Simulation summary

compound; symmetry; system; functional; remark; result; measured
rock-salt magnesium monosulfide; -; -2% biaxial strain in the (001) plane; LDA; -; electron effective mass 0.34 m_0; -
tetragonal Zr2LaKO6; I-42m; at 3 GPa; PBEsol+D3(BJ); -; volume 13 A^3/atom; -
orthorhombic WTa2Ge3; Cmcm; -; PBEsol; -; ΔEf 0.3 eV atom⁻¹; -
Ge3Si3N8; R3; -; PBEsol; -; electron effective mass 0.35 m_0; -
trigonal Ga3InS4; P3m1; -; PBE+D3(BJ); -; "ρ 4.118 g/cm3; ⟨dNN⟩ 2.401 Å; unit-cell edge length a 3.666 Å; lattice parameter c 15.67 Å; mean bond length between the S site and its 3 nearest neighbours 2.401 Å"; -
rhombohedral VSiC2; R3m; -; PET-MAD-S 1.6 (machine-learned potential); -; ΔEf -0.1 eV atom⁻¹; -
CaSrZr2O6; Amm2; -; MACE-MPA-0 (machine-learned potential); -; wavenumber of the lowest-lying optical phonon at the Brillouin zone centre (negative if imaginary) -88.24 cm^-1; -
trigonal Ti2LuScO6; P-3m1; at 5 GPa; TPSS; -; net spin moment 0.1 μB per atom; -
cubic NbHfCaLiO6; F-43m; -; MACE-MPA-0 (machine-learned potential); -; wavenumber of the lowest-lying optical phonon at the Brillouin zone centre (negative if imaginary) -244.6 cm^-1; -
trigonal Al2PAs; P3m1; -; PBE; -; "wavenumber of the lowest-lying optical phonon at the Brillouin zone centre (negative if imaginary) 87.58 cm^-1; average high-frequency dielectric constant 8.813"; -
orthorhombic RuCoGeSi; Pmn21; on the lattice of CoNiGeSi; r2SCAN; -; density of states within about 0.2 eV of the Fermi energy 0.752 states/eV per atom; -
Mg2AsI; R3m; at 2 GPa; PBE; -; "unit-cell edge length a 4.394 Å; lattice parameter c 21.68 Å; ρ 3.442 g/cm3; ⟨dNN⟩ 2.596 Å; mean bond length between the I site and its 4 nearest neighbours 2.993 Å"; -
Pt2TlS3; P-3m1; -; SevenNet-l3i5 (machine-learned potential); -; volume 23 A^3/atom; -
orthorhombic AlB3N4; Imm2; -; PET-OMat-S (machine-learned potential); doubtful: it includes the strain energy of another functional's geometry; ΔEf -0.9 eV atom⁻¹; -
cubic PbZrO3; Pm-3m; started as Pm-3m; PBE; -; compression modulus 156 GPa; PbZrO3 (Pbam): bulk modulus 102 GPa
orthorhombic hafnium germanate; Cmmm; -; HSE03; -; calculated lowest direct bandgap 2.906 eV; -
trigonal SnHf2Sr3O9; P-3m1; -0.8% biaxial strain in the (0001) plane; PBEsol; -; out-of-plane strain ε⊥ for the (0001) orientation 0.667 %; -
In2GaAlSb4; Fmm2; -0.75% biaxial strain in the (001) plane; PBE; -; volume 33 A^3/atom; -
rhombohedral AlGaO3; R3c; -; revPBE; doubtful: it includes the strain energy of another functional's geometry; ΔEf -2.2 eV atom⁻¹; -
AgCu2Al; F-43m; -; PBE; -; "density of states within about 0.2 eV of the Fermi energy 0.265 states/eV per atom; average electron speed at the Fermi level 12.37 10⁵ m/s"; -
rhombohedral AlGaInScS6; R3; -1.5% biaxial strain in the (11-20) plane, other dimensions held; PET-OMAD-S+D3(BJ) (machine-learned potential); -; "strain energy per atom 5.780 meV atom⁻¹; ⟨σ∥⟩ (tension positive) -3.381 GPa"; -
GaAlAsSb; R3m; -; PET-OMat-S (machine-learned potential); -; "Voigt–Reuss–Hill shear modulus 30.95 GPa; E_VRH 77.47 GPa; elastic constant C11 95.40 GPa; elastic constant C12 30.08 GPa; elastic constant C13 27.16 GPa; elastic constant C33 108.8 GPa"; -
tetragonal CuKH3; I4/mcm; -; PBEsol; "doubtful: the cells may differ in a second way, such as a distortion that only some of them made, so their differences needn't come from the stated change; without LO-TO splitting"; highest phonon wavenumber at q = 0 (without LO–TO splitting) 1491 cm^-1; -
In6Se5S; -; nanosheet, +1.2% biaxial strain in its plane; PBEsol; -; "strain energy per atom 2.132 meV atom⁻¹; average in-plane stress σ2D (+ tensile, − compressive) 0.829 N/m"; -